Computed values

With r2SCAN-D4//PBE0-D3(BJ), we obtain for the gas-phase reaction AsH3 + NH3 → AsH2(NH2) + H2 (remark: not checked against measurements; the barrier from the reactants' complex may be much higher) a Δ‡H (one step, 298 K, from separated reactants) of 227.3 kJ/mol.